DFT results

compound  system  functional  result
second transition state in the aqueous cleavage of the Ge-Ge bond of Ge(GeH3)2(OH)-GeH3 (a cluster model of germanium) by HF2⁻ with NH4⁺  3 further explicit waters, etchant at 1 mol/L, its parts already together, direct path with no adduct; at this point: 2 H transfers  B3LYP-D4/C-PCM  Ge-Ge distance (bond to the leaving group) 4.207 Å; magnitude of the imaginary frequency 488 cm-1
the third transition state in the aqueous cleavage of the Ge-Ge bond of Ge(OH)3-GeH3 (a cluster model of germanium) by HF2⁻ with NH4⁺  3 further explicit waters, etchant at 1 mol/L, its parts already together, associative path; at this point: H transfer  B3LYP-D4/C-PCM  Ge-Ge distance (bond to the leaving group) 4.265 Å; magnitude of the imaginary frequency 1018 cm-1
transition state in the aqueous oxidation of the Ge-Ge bond of GeH(GeH3)2-GeH3 (a cluster model of germanium) by H2O2 with F⁻  3 further explicit waters, etchant at 1 mol/L, its parts already together, one-step oxidation; at this point: 2 Ge-O bonds form, Ge-Ge breaks, O-O breaks and H transfer  B3LYP-D4/C-PCM  Ge-Ge distance (bond to the leaving group) 2.550 Å; magnitude of the imaginary frequency 544 cm-1; Ge-O distance (forming bond) 2.569 Å; angle between the forming bond and the bond to the leaving group 49 degrees
intermediate in the aqueous cleavage of the Ge-Ge bond of Ge(GeH3)(OH)2-GeH3 (a cluster model of germanium) by water  6 further explicit waters, in pure water, direct path with no adduct; at this point: with the bond broken and a new group on the center  B3LYP-D4/C-PCM  Ge-Ge distance (bond to the leaving group) 4.179 Å
the third transition state in the aqueous cleavage of the Ge-Ge bond of GeH3-GeH3 (a cluster model of germanium) by F⁻ with NH4⁺  3 further explicit waters, etchant at 1 mol/L, its parts already together, direct path with no adduct; at this point: H transfer  B3LYP-D4/C-PCM  Ge-Ge distance (bond to the leaving group) 4.379 Å; magnitude of the imaginary frequency 1330 cm-1
intermediate in the aqueous cleavage of the Ge-Ge bond of GeH2-Ge on an edge of a ten-atom cage cut from germanium and capped with H, as on a (100) face (a cluster model of germanium) by OH⁻  3 further explicit waters, etchant at 1 mol/L, direct path with no adduct; at this point: with the bond broken and a new group on the center  B3LYP-D4/C-PCM  Ge-Ge distance (bond to the leaving group) 4.450 Å; Ge-O distance (new bond) 1.841 Å; angle between the new bond and the bond to the leaving group 42 degrees
first intermediate in the aqueous cleavage of the Ge-Ge bond of Ge(GeH3)(OH)2-GeH3 (a cluster model of germanium) by HF2⁻  4 further explicit waters, etchant at 1 mol/L, associative path; at this point: adduct  B3LYP-D4/C-PCM  Ge-Ge distance (bond to the leaving group) 2.441 Å; Ge-F distance (new bond) 2.078 Å; angle between the new bond and the bond to the leaving group 87 degrees